{"compound": "amorphous In-Ga-Zn oxide (In:Ga:Zn = 2:3:1)", "system": "Ga atom (with a share of the trapped electrons; neighbours O at 1.86, 1.87 and 1.93 Å; nearest metal Ga at 2.47 Å; 1.64 Å from the defect) at an O vacancy holding one H (charge -1; as H on metal; the missing O was bonded to 1 In, 2 Ga and 1 Zn; nearest metals Ga at 1.6 Å, Ga at 1.8 Å, Zn at 2.5 Å, In at 2.8 Å and Ga at 3.3 Å)", "method": "LAK on r2SCAN geometries", "remark": "such values missed their lab check; a learned potential made the glass; metals trap two of the electrons, and in HSE06 such forms are almost never as stable as charge +1", "nuclear quadrupole coupling constant C_Q of ⁷¹Ga [MHz]": 28.1, "asymmetry parameter of the nuclear quadrupole interaction": 0.15}
{"compound": "a-InGaO (In:Ga = 1:1)", "system": "Ga atom (bonded to 4 O; 3.25 Å from the defect) at interstitial H (charge -1; as a hydroxyl; nearest metals In at 2.4 Å, Ga at 2.4 Å, Ga at 2.5 Å, Ga at 2.8 Å and Ga at 3.1 Å)", "method": "LAK on r2SCAN geometries", "remark": "such values missed their lab check; a learned potential made the glass; it may ionize in a larger cell; metals trap two of the electrons, and in HSE06 such forms are almost never as stable as charge +1", "nuclear quadrupole coupling constant C_Q of ⁷¹Ga [MHz]": 18.4}
{"compound": "a-GaZnO (Ga:Zn = 1:1)", "system": "Ga atom (with a share of the trapped electrons; neighbours O at 1.87, 1.92 and 1.93 Å; nearest metal Ga at 2.64 Å; 1.58 Å from the defect) at an O vacancy (charge 0; the missing O was bonded to 3 Ga; nearest metals Ga at 1.6 Å, Ga at 1.7 Å, Ga at 2.4 Å, Zn at 3.0 Å and Zn at 3.4 Å)", "method": "r²SCAN", "remark": "such values missed their lab check; a learned potential made the glass", "nuclear quadrupole coupling constant C_Q of ⁷¹Ga [MHz]": -13.7, "asymmetry parameter of the nuclear quadrupole interaction": 0.63}
{"compound": "amorphous In-Ga oxide (In:Ga = 1:5)", "system": "Ga atom (bonded to 4 O; 2.90 Å from the defect) at interstitial H (charge -1; as H on metal; nearest metals Ga at 1.6 Å, Ga at 2.9 Å, In at 3.4 Å, In at 3.4 Å and Ga at 3.5 Å)", "method": "LAK on r2SCAN geometries", "remark": "such values missed their lab check; a learned potential made the glass; usually not the lowest form at this charge", "nuclear quadrupole coupling constant C_Q of ⁷¹Ga [MHz]": -16.9}
{"compound": "amorphous Ga2O3", "system": "Ga atom (bonded to 4 O at 1.82 to 1.87 Å) (the lower in coupling of 2 such), defect-free, quenched sample 5", "method": "HSE06 on r2SCAN geometries", "remark": "such values missed their lab check; a learned potential made the glass", "nuclear quadrupole coupling constant C_Q of ⁷¹Ga [MHz]": 7.9}
{"compound": "amorphous multicomponent oxide with In, Ga and Zn cations in a mole ratio of 3:1:1", "system": "Ga atom (bonded to 4 O; to 5 O without the defect; 3.89 Å from the defect) at an O vacancy with one H 2.7 Å away (charge -1; as H on metal; the missing O was bonded to 2 In and 1 Ga; the metals nearest to the vacant site are In at 1.5 Å, Ga at 1.7 Å, In at 2.9 Å, Zn at 3.2 Å and In at 3.3 Å)", "method": "HSE06 on r2SCAN geometries", "remark": "such values missed their lab check; a learned potential made the glass; metals trap two of the electrons, and in HSE06 such forms are almost never as stable as charge +1; includes a lasting rearrangement of the glass", "nuclear quadrupole coupling constant C_Q of ⁷¹Ga [MHz]": -28.8}
{"compound": "amorphous multicomponent oxide with In, Ga and Zn cations in a mole ratio of 3:2:1", "system": "Ga atom (bonded to 6 O; 3.74 Å from the defect) at an O vacancy holding one H (charge -1; as H on metal; the missing O was bonded to 2 In, 1 Ga and 1 Zn; nearest metals Ga at 1.9 Å, Zn at 2.1 Å, In at 2.2 Å, In at 2.4 Å and In at 3.6 Å)", "method": "LAK on r2SCAN geometries", "remark": "such values missed their lab check; a learned potential made the glass; it may ionize in a larger cell; metals trap two of the electrons, and in HSE06 such forms are almost never as stable as charge +1", "nuclear quadrupole coupling constant C_Q of ⁷¹Ga [MHz]": 14.8}
{"compound": "a-GaZnO (Ga:Zn = 1:2)", "system": "Ga atom (with a share of the trapped electrons; neighbours O at 1.88, 2.06, 2.07 and 2.12 Å; nearest metal Zn at 2.47 Å; 1.58 Å from the defect) at an O vacancy (charge 0; the missing O was bonded to 1 Ga and 2 Zn; nearest metals Zn at 1.3 Å, Ga at 1.6 Å, Zn at 2.2 Å, Zn at 3.4 Å and Ga at 3.4 Å)", "method": "r²SCAN", "remark": "such values missed their lab check; a learned potential made the glass", "nuclear quadrupole coupling constant C_Q of ⁷¹Ga [MHz]": -22.1, "asymmetry parameter of the nuclear quadrupole interaction": 0.58}
{"compound": "a-GaZnO (Ga:Zn = 5:1)", "system": "Ga atom (bonded to 5 O; 3.61 Å from the defect) at interstitial H (charge -1; as H on metal; nearest metals Ga at 1.6 Å, Ga at 2.3 Å, Ga at 2.6 Å, Ga at 3.0 Å and Ga at 3.2 Å)", "method": "LAK on r2SCAN geometries", "remark": "such values missed their lab check; a learned potential made the glass; usually not the lowest form at this charge", "nuclear quadrupole coupling constant C_Q of ⁷¹Ga [MHz]": 14.7}
{"compound": "amorphous Ga-Zn oxide (Ga:Zn = 2:1)", "system": "Ga atom (bonded to 4 O; 3.56 Å from the defect) at an O vacancy holding one H (charge +1; as H on metal; the missing O was bonded to 2 Ga and 1 Zn; nearest metals Ga at 1.6 Å, Zn at 2.4 Å, Ga at 2.4 Å, Ga at 3.1 Å and Ga at 3.1 Å)", "method": "r²SCAN", "remark": "such values missed their lab check; a learned potential made the glass", "nuclear quadrupole coupling constant C_Q of ⁷¹Ga [MHz]": 25.7, "asymmetry parameter of the nuclear quadrupole interaction": 0.76}
{"compound": "amorphous In-Ga-Zn oxide (In:Ga:Zn = 1:3:6)", "system": "Ga atom (bonded to 4 O; 3.50 Å from the defect) at interstitial H (charge -1; as H on metal; nearest metals Zn at 1.6 Å, Zn at 1.9 Å, Zn at 2.7 Å, Ga at 2.9 Å and Zn at 3.3 Å)", "method": "HSE06 on r2SCAN geometries", "remark": "such values missed their lab check; a learned potential made the glass; usually not the lowest form at this charge; includes a lasting rearrangement of the glass", "nuclear quadrupole coupling constant C_Q of ⁷¹Ga [MHz]": 17.7}
{"compound": "amorphous multicomponent oxide with In, Ga and Zn cations in a mole ratio of 2:1:3", "system": "Ga atom (bonded to 4 O; 3.38 Å from the defect) at an O vacancy (charge 0; the missing O was bonded to 1 In, 1 Ga and 1 Zn; nearest metals Ga at 1.7 Å, Zn at 1.7 Å, In at 2.2 Å, In at 3.0 Å and Zn at 3.3 Å)", "method": "HSE06 on r2SCAN geometries", "remark": "such values missed their lab check; a learned potential made the glass", "nuclear quadrupole coupling constant C_Q of ⁷¹Ga [MHz]": 19.5}
{"compound": "amorphous multicomponent oxide with In, Ga and Zn cations in a mole ratio of 10:1:1", "system": "Ga atom (bonded to 4 O; 3.73 Å from the defect) at interstitial H (charge -1; as H on metal; nearest metals In at 1.8 Å, Ga at 2.3 Å, In at 2.9 Å, In at 2.9 Å and In at 3.7 Å)", "method": "HSE06 on r2SCAN geometries", "remark": "such values missed their lab check; a learned potential made the glass; usually not the lowest form at this charge", "nuclear quadrupole coupling constant C_Q of ⁷¹Ga [MHz]": 16.8}
{"compound": "amorphous multicomponent oxide with In, Ga and Zn cations in a mole ratio of 1:3:2", "system": "Ga atom (bonded to 4 O; 3.42 Å from the defect) at an O vacancy holding two H (charge +2; as one H on metal and a hydroxyl; the missing O was bonded to 2 Ga and 2 Zn; nearest metals Zn at 1.5 Å, Ga at 1.9 Å, Zn at 2.2 Å, Ga at 2.3 Å and Ga at 3.3 Å)", "method": "LAK on r2SCAN geometries", "remark": "such values missed their lab check; a learned potential made the glass", "nuclear quadrupole coupling constant C_Q of ⁷¹Ga [MHz]": 14.4}
{"compound": "a-InGaO (In:Ga = 2:1)", "system": "Ga atom (bonded to 5 O; 2.40 Å from the defect) at interstitial H (charge -1; as a hydroxyl; nearest metals Ga at 2.4 Å, In at 2.5 Å, In at 2.7 Å, In at 2.9 Å and In at 3.0 Å)", "method": "r²SCAN", "remark": "such values missed their lab check; a learned potential made the glass; the structure isn't a minimum in HSE06; it may ionize in a larger cell; metals trap two of the electrons, and in HSE06 such forms are almost never as stable as charge +1", "nuclear quadrupole coupling constant C_Q of ⁷¹Ga [MHz]": 13.0, "asymmetry parameter of the nuclear quadrupole interaction": 0.28}
{"compound": "amorphous multicomponent oxide with In, Ga and Zn cations in a mole ratio of 1:2:1", "system": "Ga atom (bonded to 4 O; 3.41 Å from the defect) at an O vacancy holding two H (charge 0; as two H on metals; the missing O was bonded to 2 In, 1 Ga and 1 Zn; nearest metals Zn at 2.1 Å, In at 2.2 Å, Ga at 2.3 Å, In at 2.4 Å and In at 3.3 Å)", "method": "HSE06 on r2SCAN geometries", "remark": "such values missed their lab check; a learned potential made the glass", "nuclear quadrupole coupling constant C_Q of ⁷¹Ga [MHz]": 15.2}